{"formula": "trigonal Tl2Pb2Ge2O7", "sg": "P-3m1, no. 164", "xc": "r²SCAN", "enthalpy of formation [eV/atom]": -1.43}
{"formula": "tetragonal Ta3Mn3N", "sg": "I4_1md, no. 109", "xc": "r²SCAN", "enthalpy of formation [eV/atom]": -0.51}
{"formula": "Hf6Rh5Ir", "sg": "Immm", "xc": "r²SCAN", "enthalpy of formation [eV/atom]": -0.90}
{"formula": "monoclinic Ta5Nb5Rh2", "sg": "C2/m, no. 12", "xc": "r²SCAN", "enthalpy of formation [eV/atom]": -0.20}
{"formula": "BaSr2In2", "sg": "P4/mbm", "xc": "r²SCAN", "enthalpy of formation [eV/atom]": -0.43}
{"formula": "triclinic SrCo2(PO4)2", "sg": "P-1, no. 2", "xc": "r2SCAN+U", "enthalpy of formation [eV/atom]": -2.45}
{"formula": "rhombohedral Cs3Pa3US8", "sg": "R-3m, no. 166", "xc": "r2SCAN+rVV10", "enthalpy of formation [eV/atom]": -1.77}
{"formula": "triclinic Bi6MgO4(AsO4)4", "sg": "P-1, no. 2", "xc": "r²SCAN", "enthalpy of formation [eV/atom]": -1.52}
{"formula": "PdAl5", "sg": "I4/mcm", "xc": "r²SCAN", "enthalpy of formation [eV/atom]": -0.31}
{"formula": "monoclinic Rb2Sc2US6", "sg": "C2/m, no. 12", "xc": "r2SCAN+rVV10", "enthalpy of formation [eV/atom]": -1.97}
{"formula": "tetragonal La2FeCo3Si4", "sg": "P-4m2, no. 115", "xc": "r²SCAN", "enthalpy of formation [eV/atom]": -0.60}
{"formula": "orthorhombic ZrRhIn2", "sg": "Cmcm, no. 63", "xc": "r²SCAN", "enthalpy of formation [eV/atom]": -0.52}
{"formula": "monoclinic Ba2GaBiAs", "sg": "P2_1/m, no. 11", "xc": "r2SCAN+rVV10", "enthalpy of formation [eV/atom]": -0.98}
{"formula": "tetragonal Nb2PtAl", "sg": "P4/mmm, no. 123", "xc": "r²SCAN", "enthalpy of formation [eV/atom]": -0.58}
{"formula": "monoclinic Ta2V3W6", "sg": "C2/m, no. 12", "xc": "r²SCAN", "enthalpy of formation [eV/atom]": -0.05}
{"formula": "maricite NaMnPO4", "xc": "r2SCAN+U", "enthalpy of formation [eV/atom]": -2.48}
{"formula": "orthorhombic SrCa4Rh", "sg": "Immm, no. 71", "xc": "r²SCAN", "enthalpy of formation [eV/atom]": -0.17}
{"formula": "tetragonal Zn4Ga4Al", "sg": "I4/mmm, no. 139", "xc": "r²SCAN", "enthalpy of formation [eV/atom]": 0.10}
{"formula": "tetragonal BiMgPtO6", "sg": "P4_2nm, no. 102", "xc": "r²SCAN", "enthalpy of formation [eV/atom]": -1.21}
{"formula": "orthorhombic YZr3", "sg": "Cmcm, no. 63", "xc": "r²SCAN", "enthalpy of formation [eV/atom]": 0.08}
{"formula": "LiAcUO5", "sg": "C2/c", "xc": "r²SCAN", "enthalpy of formation [eV/atom]": -3.29}
{"formula": "cubic Cs2NaCdF6", "sg": "Fm-3m, no. 225", "xc": "r²SCAN", "enthalpy of formation [eV/atom]": -2.57}
{"formula": "monoclinic MnFe2Se4", "sg": "C2/m, no. 12", "xc": "r²SCAN", "enthalpy of formation [eV/atom]": -0.48}
{"formula": "hexagonal DyHCl2", "sg": "P6_3/mmc, no. 194", "xc": "r2SCAN+rVV10", "enthalpy of formation [eV/atom]": -2.13}
{"formula": "Hf3Fe2Si3", "sg": "Cmcm", "xc": "r²SCAN", "enthalpy of formation [eV/atom]": -0.70}
{"formula": "hexagonal La2Pd3Al", "sg": "P6_3/mmc, no. 194", "xc": "r²SCAN", "enthalpy of formation [eV/atom]": -0.83}
{"formula": "monoclinic Cs2CeAu2Se4", "sg": "C2/m, no. 12", "xc": "r2SCAN+rVV10", "enthalpy of formation [eV/atom]": -1.17}
{"formula": "NiSnOS", "sg": "P-1", "xc": "r²SCAN", "enthalpy of formation [eV/atom]": -0.73}
{"formula": "monoclinic Li3MnTi2S6", "sg": "C2/m, no. 12", "xc": "r²SCAN", "enthalpy of formation [eV/atom]": -1.50}
{"formula": "cubic Au6InO8Cl", "sg": "Fm-3m, no. 225", "xc": "r²SCAN", "enthalpy of formation [eV/atom]": -0.35}
{"formula": "rhombohedral Sc4Ru2PdGa", "sg": "R-3m, no. 166", "xc": "r²SCAN", "enthalpy of formation [eV/atom]": -0.72}
{"formula": "orthorhombic MoPd4Ag", "sg": "Pmmm, no. 47", "xc": "r²SCAN", "enthalpy of formation [eV/atom]": -0.07}